Relaxed structures from a DFT study of an adlayer of atomic Ni on Al-terminated Ni2Al3(10-11)

They can include metastable forms and reference structures, such as a clean host or a free molecule. Learned potentials proposed many of the starting structures, and made any amorphous part.

A slab (Al60Ni43), relaxed in rev-vdW-DF2 with the first 50 atoms held:
103
Lattice="11.7163 0 0 -5.5533 10.3166 0 0 0 25" pbc="T T F"
Al 5.361 1.13 6
Al 1.908 3.193 6
Al -1.546 5.256 6
Al 6.716 7.32 6
Al 3.262 9.383 6
Al 2.685 0.572 6.107
Al 8.154 1.882 6.054
Al -0.769 2.635 6.107
Al 4.7 3.946 6.054
Al 7.493 4.698 6.107
Al 1.246 6.009 6.054
Al 4.039 6.762 6.107
Al -2.208 8.072 6.054
Al 0.585 8.825 6.107
Al 6.055 10.136 6.054
Ni 9.837 0.777 7.418
Ni 6.383 2.841 7.418
Ni 2.929 4.904 7.418
Ni -0.524 6.967 7.418
Ni -3.978 9.031 7.418
Ni 7.162 0.221 7.528
Ni 3.708 2.284 7.528
Ni 0.254 4.348 7.528
Ni -3.2 6.411 7.528
Ni 5.063 8.474 7.528
Al 2.598 0.427 8.839
Al -0.856 2.49 8.839
Al 7.407 4.553 8.839
Al 3.953 6.617 8.839
Al 0.499 8.68 8.839
Al 5.391 1.179 8.892
Al 8.184 1.932 8.946
Al 1.937 3.243 8.892
Al 4.73 3.995 8.946
Al -1.517 5.306 8.892
Al 1.276 6.059 8.946
Al 6.746 7.369 8.892
Al -2.178 8.122 8.946
Al 3.292 9.433 8.892
Al 6.085 10.185 8.946
Ni 7.074 0.074 10.257
Ni 3.62 2.138 10.257
Ni 0.166 4.201 10.257
Ni -3.287 6.264 10.257
Ni 4.975 8.328 10.257
Ni 0.945 1.582 10.366
Ni 9.207 3.645 10.366
Ni 5.753 5.708 10.366
Ni 2.299 7.771 10.366
Ni -1.155 9.835 10.366
Al 2.634 0.481 11.748
Al 8.106 1.779 11.663
Al -0.817 2.545 11.73
Al 4.628 3.844 11.659
Al 7.443 4.606 11.708
Al 1.178 5.908 11.675
Al 3.972 6.668 11.717
Al -2.267 7.974 11.689
Al 0.527 8.735 11.736
Al 6.004 10.039 11.678
Al 5.416 1.214 11.76
Al 1.954 3.282 11.786
Al -1.491 5.348 11.788
Al 6.779 7.426 11.761
Al 3.321 9.477 11.763
Ni 5.667 5.561 13.047
Ni 0.852 1.438 13.123
Ni 6.432 2.928 13.106
Ni 9.125 3.498 13.062
Ni 2.966 4.993 13.13
Ni 2.195 7.617 13.09
Ni -1.247 9.667 13.112
Ni 9.91 0.863 13.151
Ni -0.468 7.051 13.18
Ni -3.922 9.132 13.175
Al 5.385 1.165 14.462
Al 4.664 3.896 14.548
Al 7.451 4.612 14.549
Al 6.704 7.308 14.468
Al 3.268 9.395 14.464
Al 8.108 1.841 14.559
Al -0.795 2.535 14.636
Al 1.902 3.171 14.555
Al -1.525 5.304 14.553
Al 4.001 6.666 14.571
Al 2.572 0.531 14.673
Al 1.182 5.983 14.651
Al -2.166 7.971 14.685
Al 0.531 8.722 14.663
Al 6.03 10.104 14.665
Ni -3.972 8.9 15.847
Ni 7.09 0.147 15.907
Ni 9.722 0.745 15.862
Ni 3.751 2.227 15.901
Ni 6.403 2.872 15.864
Ni 9.18 3.592 15.867
Ni 0.197 4.246 15.923
Ni 2.921 4.898 15.863
Ni 5.707 5.618 15.874
Ni -3.365 6.275 15.912
Ni 2.382 7.759 15.88
Ni 5.018 8.358 15.908
Ni -1.19 9.914 15.856

A slab (Al60Ni45), relaxed in rev-vdW-DF2 with the first 50 atoms held:
105
Lattice="11.7163 0 0 -5.5533 10.3166 0 0 0 25" pbc="T T F"
Al 5.361 1.13 6
Al 1.908 3.193 6
Al -1.546 5.256 6
Al 6.716 7.32 6
Al 3.262 9.383 6
Al 2.685 0.572 6.107
Al 8.154 1.882 6.054
Al -0.769 2.635 6.107
Al 4.7 3.946 6.054
Al 7.493 4.698 6.107
Al 1.246 6.009 6.054
Al 4.039 6.762 6.107
Al -2.208 8.072 6.054
Al 0.585 8.825 6.107
Al 6.055 10.136 6.054
Ni 9.837 0.777 7.418
Ni 6.383 2.841 7.418
Ni 2.929 4.904 7.418
Ni -0.524 6.967 7.418
Ni -3.978 9.031 7.418
Ni 7.162 0.221 7.528
Ni 3.708 2.284 7.528
Ni 0.254 4.348 7.528
Ni -3.2 6.411 7.528
Ni 5.063 8.474 7.528
Al 2.598 0.427 8.839
Al -0.856 2.49 8.839
Al 7.407 4.553 8.839
Al 3.953 6.617 8.839
Al 0.499 8.68 8.839
Al 5.391 1.179 8.892
Al 8.184 1.932 8.946
Al 1.937 3.243 8.892
Al 4.73 3.995 8.946
Al -1.517 5.306 8.892
Al 1.276 6.059 8.946
Al 6.746 7.369 8.892
Al -2.178 8.122 8.946
Al 3.292 9.433 8.892
Al 6.085 10.185 8.946
Ni 7.074 0.074 10.257
Ni 3.62 2.138 10.257
Ni 0.166 4.201 10.257
Ni -3.287 6.264 10.257
Ni 4.975 8.328 10.257
Ni 0.945 1.582 10.366
Ni 9.207 3.645 10.366
Ni 5.753 5.708 10.366
Ni 2.299 7.771 10.366
Ni -1.155 9.835 10.366
Al 2.63 0.48 11.726
Al 8.094 1.781 11.672
Al -0.824 2.543 11.726
Al 4.64 3.844 11.672
Al 7.438 4.606 11.725
Al 1.186 5.908 11.672
Al 3.984 6.67 11.726
Al -2.268 7.971 11.672
Al 0.531 8.733 11.725
Al 5.994 10.034 11.672
Al 5.416 1.22 11.777
Al 1.962 3.284 11.777
Al -1.492 5.347 11.777
Al 6.77 7.41 11.777
Al 3.316 9.474 11.777
Ni 9.889 0.864 13.141
Ni 0.856 1.434 13.079
Ni 6.435 2.927 13.141
Ni 9.119 3.497 13.079
Ni 2.981 4.99 13.141
Ni 5.665 5.56 13.079
Ni -0.473 7.054 13.141
Ni 2.211 7.624 13.079
Ni -3.927 9.117 13.141
Ni -1.243 9.687 13.079
Al 5.37 1.144 14.521
Al 1.916 3.208 14.521
Al -1.538 5.271 14.521
Al 6.725 7.334 14.521
Al 3.271 9.398 14.521
Al 2.639 0.495 14.603
Al 8.121 1.827 14.603
Al -0.815 2.558 14.603
Al 4.667 3.89 14.604
Al 7.447 4.622 14.603
Al 1.213 5.954 14.603
Al 3.993 6.685 14.603
Al -2.241 8.017 14.603
Al 0.54 8.748 14.603
Al 6.022 10.08 14.604
Ni 7.105 0.126 15.93
Ni 9.84 0.781 15.89
Ni 0.914 1.529 15.898
Ni 3.651 2.189 15.93
Ni 6.386 2.845 15.89
Ni 9.176 3.593 15.898
Ni 0.197 4.253 15.93
Ni 2.932 4.908 15.89
Ni 5.722 5.656 15.898
Ni -3.257 6.316 15.93
Ni -0.522 6.971 15.89
Ni 2.268 7.719 15.898
Ni 5.006 8.379 15.93
Ni -3.976 9.035 15.89
Ni -1.186 9.783 15.898

A slab (Al60Ni45, net moment 0.4 μB), relaxed in rev-vdW-DF2 with the first 50 atoms held:
105
Lattice="11.7163 0 0 -5.5533 10.3166 0 0 0 25" pbc="T T F"
Al 5.361 1.13 6
Al 1.908 3.193 6
Al -1.546 5.256 6
Al 6.716 7.32 6
Al 3.262 9.383 6
Al 2.685 0.572 6.107
Al 8.154 1.882 6.054
Al -0.769 2.635 6.107
Al 4.7 3.946 6.054
Al 7.493 4.698 6.107
Al 1.246 6.009 6.054
Al 4.039 6.762 6.107
Al -2.208 8.072 6.054
Al 0.585 8.825 6.107
Al 6.055 10.136 6.054
Ni 9.837 0.777 7.418
Ni 6.383 2.841 7.418
Ni 2.929 4.904 7.418
Ni -0.524 6.967 7.418
Ni -3.978 9.031 7.418
Ni 7.162 0.221 7.528
Ni 3.708 2.284 7.528
Ni 0.254 4.348 7.528
Ni -3.2 6.411 7.528
Ni 5.063 8.474 7.528
Al 2.598 0.427 8.839
Al -0.856 2.49 8.839
Al 7.407 4.553 8.839
Al 3.953 6.617 8.839
Al 0.499 8.68 8.839
Al 5.391 1.179 8.892
Al 8.184 1.932 8.946
Al 1.937 3.243 8.892
Al 4.73 3.995 8.946
Al -1.517 5.306 8.892
Al 1.276 6.059 8.946
Al 6.746 7.369 8.892
Al -2.178 8.122 8.946
Al 3.292 9.433 8.892
Al 6.085 10.185 8.946
Ni 7.074 0.074 10.257
Ni 3.62 2.138 10.257
Ni 0.166 4.201 10.257
Ni -3.287 6.264 10.257
Ni 4.975 8.328 10.257
Ni 0.945 1.582 10.366
Ni 9.207 3.645 10.366
Ni 5.753 5.708 10.366
Ni 2.299 7.771 10.366
Ni -1.155 9.835 10.366
Al 2.636 0.485 11.715
Al 8.092 1.777 11.668
Al -0.828 2.539 11.717
Al 4.633 3.856 11.679
Al 7.435 4.608 11.729
Al 1.197 5.915 11.68
Al -2.252 7.968 11.667
Al 0.543 8.735 11.744
Al 5.982 10.034 11.659
Al 5.418 1.229 11.766
Al 1.967 3.301 11.759
Al -1.483 5.352 11.774
Al 3.983 6.677 11.755
Al 6.773 7.414 11.753
Al 3.308 9.46 11.806
Ni 0.854 1.429 13.05
Ni 9.884 0.856 13.133
Ni 9.121 3.495 13.067
Ni 5.659 5.559 13.106
Ni 2.21 7.618 13.143
Ni -3.927 9.125 13.11
Ni -1.236 9.689 13.064
Ni 6.43 2.931 13.152
Ni 2.973 5.007 13.189
Ni -0.45 7.056 13.169
Al 6.74 7.364 14.449
Al 5.365 1.141 14.489
Al 1.877 3.161 14.457
Al -1.554 5.246 14.499
Al 2.639 0.493 14.577
Al 8.136 1.815 14.575
Al -0.822 2.534 14.587
Al 4.673 3.904 14.619
Al 7.461 4.61 14.603
Al -2.257 8.032 14.553
Al 3.251 9.339 14.606
Al 6.025 10.084 14.564
Al 1.196 5.97 14.668
Al 3.924 6.679 14.734
Al 0.581 8.723 14.679
Ni 7.067 0.22 15.916
Ni 9.854 0.76 15.881
Ni 0.912 1.506 15.889
Ni 3.649 2.172 15.95
Ni 6.397 2.823 15.898
Ni 9.189 3.569 15.894
Ni 0.176 4.216 15.918
Ni 2.814 4.715 15.896
Ni 5.805 5.748 15.886
Ni -3.278 6.347 15.901
Ni -0.661 6.945 15.866
Ni 5.129 8.387 15.912
Ni -3.955 9.05 15.872
Ni -1.187 9.784 15.867
Ni 4.725 4.054 17.085

A slab (Al60Ni45, net moment 0.4 μB), relaxed in rev-vdW-DF2 with the first 50 atoms held:
105
Lattice="11.7163 0 0 -5.5533 10.3166 0 0 0 25" pbc="T T F"
Al 5.361 1.13 6
Al 1.908 3.193 6
Al -1.546 5.256 6
Al 6.716 7.32 6
Al 3.262 9.383 6
Al 2.685 0.572 6.107
Al 8.154 1.882 6.054
Al -0.769 2.635 6.107
Al 4.7 3.946 6.054
Al 7.493 4.698 6.107
Al 1.246 6.009 6.054
Al 4.039 6.762 6.107
Al -2.208 8.072 6.054
Al 0.585 8.825 6.107
Al 6.055 10.136 6.054
Ni 9.837 0.777 7.418
Ni 6.383 2.841 7.418
Ni 2.929 4.904 7.418
Ni -0.524 6.967 7.418
Ni -3.978 9.031 7.418
Ni 7.162 0.221 7.528
Ni 3.708 2.284 7.528
Ni 0.254 4.348 7.528
Ni -3.2 6.411 7.528
Ni 5.063 8.474 7.528
Al 2.598 0.427 8.839
Al -0.856 2.49 8.839
Al 7.407 4.553 8.839
Al 3.953 6.617 8.839
Al 0.499 8.68 8.839
Al 5.391 1.179 8.892
Al 8.184 1.932 8.946
Al 1.937 3.243 8.892
Al 4.73 3.995 8.946
Al -1.517 5.306 8.892
Al 1.276 6.059 8.946
Al 6.746 7.369 8.892
Al -2.178 8.122 8.946
Al 3.292 9.433 8.892
Al 6.085 10.185 8.946
Ni 7.074 0.074 10.257
Ni 3.62 2.138 10.257
Ni 0.166 4.201 10.257
Ni -3.287 6.264 10.257
Ni 4.975 8.328 10.257
Ni 0.945 1.582 10.366
Ni 9.207 3.645 10.366
Ni 5.753 5.708 10.366
Ni 2.299 7.771 10.366
Ni -1.155 9.835 10.366
Al 2.628 0.477 11.724
Al 8.101 1.788 11.677
Al -0.824 2.55 11.744
Al 4.651 3.839 11.665
Al 7.449 4.609 11.74
Al 1.172 5.908 11.666
Al 3.986 6.67 11.715
Al -2.265 7.966 11.676
Al 0.524 8.729 11.722
Al 5.99 10.045 11.677
Al 5.423 1.226 11.767
Al 1.963 3.282 11.765
Al -1.5 5.336 11.805
Al 6.773 7.417 11.757
Al 3.316 9.485 11.773
Ni 0.856 1.434 13.093
Ni 9.117 3.495 13.132
Ni 2.974 4.992 13.116
Ni 5.667 5.556 13.061
Ni -0.482 7.05 13.145
Ni 2.211 7.622 13.059
Ni -3.923 9.114 13.147
Ni -1.246 9.684 13.09
Ni 9.878 0.883 13.171
Ni 6.46 2.927 13.159
Al 5.374 1.126 14.474
Al 1.915 3.213 14.483
Al 4.652 3.893 14.55
Al 6.713 7.305 14.462
Al 3.255 9.367 14.497
Al 2.633 0.479 14.612
Al -1.574 5.234 14.603
Al 1.219 5.951 14.573
Al 3.995 6.677 14.57
Al -2.232 8.03 14.622
Al 0.556 8.72 14.591
Al 6.021 10.074 14.58
Al 8.124 1.847 14.676
Al -0.875 2.59 14.674
Al 7.487 4.583 14.676
Ni 7.096 0.104 15.921
Ni 9.832 0.659 15.866
Ni 0.902 1.574 15.893
Ni 3.635 2.208 15.939
Ni 6.255 2.804 15.862
Ni 0.297 4.267 15.917
Ni 2.963 4.91 15.87
Ni 5.718 5.639 15.868
Ni -3.321 6.403 15.919
Ni -0.506 6.952 15.882
Ni 2.29 7.682 15.898
Ni 5.018 8.341 15.906
Ni -4.059 8.987 15.893
Ni -1.117 9.809 15.91
Ni 2.572 0.368 17.094

A slab (Al60Ni45, net moment 0.4 μB), relaxed in rev-vdW-DF2 with the first 50 atoms held:
105
Lattice="11.7163 0 0 -5.5533 10.3166 0 0 0 25" pbc="T T F"
Al 5.361 1.13 6
Al 1.908 3.193 6
Al -1.546 5.256 6
Al 6.716 7.32 6
Al 3.262 9.383 6
Al 2.685 0.572 6.107
Al 8.154 1.882 6.054
Al -0.769 2.635 6.107
Al 4.7 3.946 6.054
Al 7.493 4.698 6.107
Al 1.246 6.009 6.054
Al 4.039 6.762 6.107
Al -2.208 8.072 6.054
Al 0.585 8.825 6.107
Al 6.055 10.136 6.054
Ni 9.837 0.777 7.418
Ni 6.383 2.841 7.418
Ni 2.929 4.904 7.418
Ni -0.524 6.967 7.418
Ni -3.978 9.031 7.418
Ni 7.162 0.221 7.528
Ni 3.708 2.284 7.528
Ni 0.254 4.348 7.528
Ni -3.2 6.411 7.528
Ni 5.063 8.474 7.528
Al 2.598 0.427 8.839
Al -0.856 2.49 8.839
Al 7.407 4.553 8.839
Al 3.953 6.617 8.839
Al 0.499 8.68 8.839
Al 5.391 1.179 8.892
Al 8.184 1.932 8.946
Al 1.937 3.243 8.892
Al 4.73 3.995 8.946
Al -1.517 5.306 8.892
Al 1.276 6.059 8.946
Al 6.746 7.369 8.892
Al -2.178 8.122 8.946
Al 3.292 9.433 8.892
Al 6.085 10.185 8.946
Ni 7.074 0.074 10.257
Ni 3.62 2.138 10.257
Ni 0.166 4.201 10.257
Ni -3.287 6.264 10.257
Ni 4.975 8.328 10.257
Ni 0.945 1.582 10.366
Ni 9.207 3.645 10.366
Ni 5.753 5.708 10.366
Ni 2.299 7.771 10.366
Ni -1.155 9.835 10.366
Al 2.623 0.482 11.722
Al 8.101 1.776 11.678
Al -0.822 2.546 11.731
Al 4.638 3.846 11.67
Al 7.443 4.601 11.722
Al 1.19 5.915 11.672
Al 3.983 6.677 11.73
Al -2.266 7.97 11.67
Al 0.537 8.734 11.729
Al 5.987 10.038 11.678
Al 5.422 1.224 11.768
Al 1.96 3.291 11.76
Al -1.485 5.348 11.761
Al 6.77 7.418 11.769
Al 3.316 9.474 11.793
Ni 0.841 1.43 13.093
Ni 6.447 2.923 13.136
Ni 9.123 3.482 13.094
Ni 2.978 4.997 13.146
Ni 5.665 5.565 13.072
Ni -0.466 7.054 13.146
Ni 2.214 7.629 13.112
Ni -3.936 9.126 13.136
Ni -1.24 9.69 13.071
Ni 9.896 0.875 13.176
Al 5.376 1.146 14.499
Al 1.919 3.22 14.464
Al -1.527 5.281 14.466
Al 6.722 7.34 14.499
Al 2.646 0.502 14.567
Al 4.684 3.88 14.58
Al 7.45 4.632 14.566
Al 1.226 5.974 14.63
Al 3.99 6.658 14.619
Al -2.257 8.026 14.58
Al 0.517 8.736 14.613
Al 3.319 9.477 14.564
Al 8.177 1.809 14.674
Al -0.828 2.538 14.658
Al 5.98 10.122 14.674
Ni 7.016 0.124 15.921
Ni 1.022 1.591 15.876
Ni 3.668 2.193 15.906
Ni 6.413 2.841 15.871
Ni 9.178 3.717 15.876
Ni 2.934 4.81 15.912
Ni 5.752 5.622 15.884
Ni -3.262 6.333 15.906
Ni -0.603 6.932 15.911
Ni 2.326 7.825 15.889
Ni 5.046 8.3 15.922
Ni -3.992 9.056 15.871
Ni -1.229 9.793 15.883
Ni 0.199 4.254 15.963
Ni 1.308 6.104 17.083

A slab (Al60Ni48), relaxed in rev-vdW-DF2 with the first 50 atoms held:
108
Lattice="11.7163 0 0 -5.5533 10.3166 0 0 0 25" pbc="T T F"
Al 5.361 1.13 6
Al 1.908 3.193 6
Al -1.546 5.256 6
Al 6.716 7.32 6
Al 3.262 9.383 6
Al 2.685 0.572 6.107
Al 8.154 1.882 6.054
Al -0.769 2.635 6.107
Al 4.7 3.946 6.054
Al 7.493 4.698 6.107
Al 1.246 6.009 6.054
Al 4.039 6.762 6.107
Al -2.208 8.072 6.054
Al 0.585 8.825 6.107
Al 6.055 10.136 6.054
Ni 9.837 0.777 7.418
Ni 6.383 2.841 7.418
Ni 2.929 4.904 7.418
Ni -0.524 6.967 7.418
Ni -3.978 9.031 7.418
Ni 7.162 0.221 7.528
Ni 3.708 2.284 7.528
Ni 0.254 4.348 7.528
Ni -3.2 6.411 7.528
Ni 5.063 8.474 7.528
Al 2.598 0.427 8.839
Al -0.856 2.49 8.839
Al 7.407 4.553 8.839
Al 3.953 6.617 8.839
Al 0.499 8.68 8.839
Al 5.391 1.179 8.892
Al 8.184 1.932 8.946
Al 1.937 3.243 8.892
Al 4.73 3.995 8.946
Al -1.517 5.306 8.892
Al 1.276 6.059 8.946
Al 6.746 7.369 8.892
Al -2.178 8.122 8.946
Al 3.292 9.433 8.892
Al 6.085 10.185 8.946
Ni 7.074 0.074 10.257
Ni 3.62 2.138 10.257
Ni 0.166 4.201 10.257
Ni -3.287 6.264 10.257
Ni 4.975 8.328 10.257
Ni 0.945 1.582 10.366
Ni 9.207 3.645 10.366
Ni 5.753 5.708 10.366
Ni 2.299 7.771 10.366
Ni -1.155 9.835 10.366
Al 2.636 0.49 11.743
Al 5.415 1.243 11.73
Al 8.091 1.78 11.678
Al -0.812 2.547 11.733
Al 1.982 3.294 11.729
Al 4.641 3.846 11.686
Al 7.425 4.597 11.721
Al 1.186 5.905 11.678
Al 3.983 6.653 11.721
Al -2.271 7.984 11.667
Al 0.528 8.745 11.733
Al 6.007 10.037 11.667
Al -1.502 5.352 11.783
Al 6.768 7.407 11.797
Al 3.325 9.467 11.782
Ni 9.891 0.864 13.138
Ni 0.868 1.431 13.109
Ni 9.12 3.498 13.066
Ni 5.654 5.541 13.127
Ni -0.473 7.055 13.138
Ni 2.211 7.625 13.065
Ni -1.25 9.696 13.109
Ni 6.418 2.929 13.177
Ni 2.99 4.976 13.176
Ni -3.917 9.133 13.169
Al 5.539 1.034 14.369
Al 1.739 3.304 14.367
Al 7.479 4.669 14.549
Al -1.51 5.253 14.537
Al 4.019 6.735 14.549
Al -2.285 7.965 14.549
Al 3.243 9.413 14.535
Al 5.997 10.017 14.549
Al 8.174 1.825 14.62
Al -0.883 2.574 14.618
Al 1.186 6 14.621
Al 6.725 7.336 14.553
Al 0.586 8.696 14.616
Al 2.708 0.611 14.712
Al 4.578 3.742 14.729
Ni 9.88 0.742 15.896
Ni 0.743 1.458 15.917
Ni 6.554 2.921 15.932
Ni 9.134 3.638 15.926
Ni 2.918 5.093 15.932
Ni 5.689 5.603 15.874
Ni -3.25 6.307 15.944
Ni -0.576 6.99 15.896
Ni 2.327 7.705 15.926
Ni 4.995 8.38 15.943
Ni -3.954 9.072 15.892
Ni -1.168 9.6 15.916
Ni 7.043 0.163 15.966
Ni 0.263 4.213 15.967
Ni 4.647 1.593 16.407
Ni 2.65 2.786 16.408
Ni 2.653 0.519 17.12
Ni 4.646 3.856 17.136

A slab (Al60Ni48, net moment 0.3 μB), relaxed in rev-vdW-DF2 with the first 50 atoms held:
108
Lattice="11.7163 0 0 -5.5533 10.3166 0 0 0 25" pbc="T T F"
Al 5.361 1.13 6
Al 1.908 3.193 6
Al -1.546 5.256 6
Al 6.716 7.32 6
Al 3.262 9.383 6
Al 2.685 0.572 6.107
Al 8.154 1.882 6.054
Al -0.769 2.635 6.107
Al 4.7 3.946 6.054
Al 7.493 4.698 6.107
Al 1.246 6.009 6.054
Al 4.039 6.762 6.107
Al -2.208 8.072 6.054
Al 0.585 8.825 6.107
Al 6.055 10.136 6.054
Ni 9.837 0.777 7.418
Ni 6.383 2.841 7.418
Ni 2.929 4.904 7.418
Ni -0.524 6.967 7.418
Ni -3.978 9.031 7.418
Ni 7.162 0.221 7.528
Ni 3.708 2.284 7.528
Ni 0.254 4.348 7.528
Ni -3.2 6.411 7.528
Ni 5.063 8.474 7.528
Al 2.598 0.427 8.839
Al -0.856 2.49 8.839
Al 7.407 4.553 8.839
Al 3.953 6.617 8.839
Al 0.499 8.68 8.839
Al 5.391 1.179 8.892
Al 8.184 1.932 8.946
Al 1.937 3.243 8.892
Al 4.73 3.995 8.946
Al -1.517 5.306 8.892
Al 1.276 6.059 8.946
Al 6.746 7.369 8.892
Al -2.178 8.122 8.946
Al 3.292 9.433 8.892
Al 6.085 10.185 8.946
Ni 7.074 0.074 10.257
Ni 3.62 2.138 10.257
Ni 0.166 4.201 10.257
Ni -3.287 6.264 10.257
Ni 4.975 8.328 10.257
Ni 0.945 1.582 10.366
Ni 9.207 3.645 10.366
Ni 5.753 5.708 10.366
Ni 2.299 7.771 10.366
Ni -1.155 9.835 10.366
Al 8.103 1.796 11.646
Al 2.628 0.489 11.737
Al 4.647 3.849 11.677
Al -1.482 5.363 11.73
Al 1.189 5.909 11.669
Al 3.994 6.672 11.736
Al -2.268 7.974 11.669
Al 0.541 8.751 11.744
Al 5.995 10.043 11.676
Al 5.42 1.228 11.774
Al -0.817 2.56 11.752
Al 1.964 3.283 11.769
Al 7.45 4.62 11.753
Al 6.768 7.412 11.769
Al 3.321 9.481 11.774
Ni 0.842 1.435 13.108
Ni 9.116 3.493 13.108
Ni 2.974 4.99 13.139
Ni 5.673 5.548 13.109
Ni -0.462 7.071 13.14
Ni 2.209 7.619 13.08
Ni -3.923 9.111 13.138
Ni -1.246 9.683 13.08
Ni 9.898 0.876 13.171
Ni 6.441 2.941 13.172
Al -1.534 5.276 14.378
Al 5.321 1.098 14.493
Al 8.046 1.7 14.462
Al 1.909 3.204 14.476
Al 6.725 7.325 14.475
Al 3.254 9.333 14.493
Al 2.622 0.484 14.607
Al 4.663 3.895 14.605
Al 1.22 5.986 14.615
Al 3.992 6.665 14.607
Al -2.216 8.038 14.616
Al 6.028 10.078 14.604
Al 0.513 8.703 14.709
Al -0.992 2.589 14.779
Al 7.559 4.48 14.779
Ni 9.792 0.583 15.949
Ni 0.91 1.573 15.89
Ni 3.62 2.196 15.919
Ni 6.235 2.707 15.949
Ni 2.914 4.886 15.884
Ni 5.763 5.675 15.89
Ni -0.633 6.785 15.923
Ni 2.304 7.701 15.937
Ni 5.027 8.355 15.918
Ni -3.987 9.008 15.884
Ni -1.219 9.805 15.937
Ni 7.132 0.169 15.969
Ni 0.32 4.262 15.989
Ni -3.307 6.428 15.989
Ni -2.006 4.486 16.519
Ni 8.492 2.446 16.626
Ni -0.917 2.474 17.159
Ni 7.422 4.492 17.158

A slab (Al60Ni48, net moment 1.3 μB), relaxed in rev-vdW-DF2 with the first 50 atoms held:
108
Lattice="11.7163 0 0 -5.5533 10.3166 0 0 0 25" pbc="T T F"
Al 5.361 1.13 6
Al 1.908 3.193 6
Al -1.546 5.256 6
Al 6.716 7.32 6
Al 3.262 9.383 6
Al 2.685 0.572 6.107
Al 8.154 1.882 6.054
Al -0.769 2.635 6.107
Al 4.7 3.946 6.054
Al 7.493 4.698 6.107
Al 1.246 6.009 6.054
Al 4.039 6.762 6.107
Al -2.208 8.072 6.054
Al 0.585 8.825 6.107
Al 6.055 10.136 6.054
Ni 9.837 0.777 7.418
Ni 6.383 2.841 7.418
Ni 2.929 4.904 7.418
Ni -0.524 6.967 7.418
Ni -3.978 9.031 7.418
Ni 7.162 0.221 7.528
Ni 3.708 2.284 7.528
Ni 0.254 4.348 7.528
Ni -3.2 6.411 7.528
Ni 5.063 8.474 7.528
Al 2.598 0.427 8.839
Al -0.856 2.49 8.839
Al 7.407 4.553 8.839
Al 3.953 6.617 8.839
Al 0.499 8.68 8.839
Al 5.391 1.179 8.892
Al 8.184 1.932 8.946
Al 1.937 3.243 8.892
Al 4.73 3.995 8.946
Al -1.517 5.306 8.892
Al 1.276 6.059 8.946
Al 6.746 7.369 8.892
Al -2.178 8.122 8.946
Al 3.292 9.433 8.892
Al 6.085 10.185 8.946
Ni 7.074 0.074 10.257
Ni 3.62 2.138 10.257
Ni 0.166 4.201 10.257
Ni -3.287 6.264 10.257
Ni 4.975 8.328 10.257
Ni 0.945 1.582 10.366
Ni 9.207 3.645 10.366
Ni 5.753 5.708 10.366
Ni 2.299 7.771 10.366
Ni -1.155 9.835 10.366
Al 2.627 0.476 11.739
Al 8.101 1.789 11.677
Al -0.813 2.556 11.741
Al 4.633 3.832 11.659
Al 7.443 4.605 11.719
Al 1.177 5.903 11.671
Al 3.984 6.663 11.709
Al 6.779 7.422 11.736
Al -2.271 7.974 11.686
Al 0.502 8.7 11.69
Al 6 10.041 11.685
Al 5.42 1.211 11.77
Al 1.958 3.272 11.787
Al -1.493 5.355 11.795
Al 3.316 9.488 11.771
Ni 5.645 5.54 13.046
Ni 2.227 7.624 13.047
Ni 0.86 1.435 13.114
Ni 6.429 2.928 13.127
Ni 9.131 3.515 13.101
Ni 2.979 4.978 13.125
Ni -1.253 9.685 13.124
Ni 9.9 0.886 13.154
Ni -0.491 7.057 13.19
Ni -3.925 9.11 13.176
Al 6.616 7.319 14.392
Al 0.657 8.838 14.443
Al 5.387 1.187 14.497
Al 1.925 3.189 14.544
Al 3.322 9.41 14.505
Al 8.129 1.857 14.607
Al 4.65 3.879 14.6
Al 7.421 4.616 14.566
Al -1.539 5.341 14.598
Al 1.233 5.923 14.568
Al 3.959 6.661 14.581
Al 6.011 10.114 14.634
Al 2.645 0.43 14.66
Al -0.811 2.593 14.658
Al -2.251 8.007 14.673
Ni 7.149 0.136 15.905
Ni 9.817 0.809 15.905
Ni 6.38 2.865 15.89
Ni 9.149 3.674 15.941
Ni 2.932 4.895 15.891
Ni 5.687 5.658 15.878
Ni -0.25 7.187 15.911
Ni 2.274 7.744 15.854
Ni 4.974 8.342 15.909
Ni -4.199 8.838 15.936
Ni -0.932 9.781 15.92
Ni 0.958 1.53 15.959
Ni 3.665 2.135 15.984
Ni 0.2 4.307 16
Ni 8.153 6.339 16.005
Ni -1.591 5.651 17.043
Ni 2.662 0.112 17.058
Ni -2.208 8.054 17.066
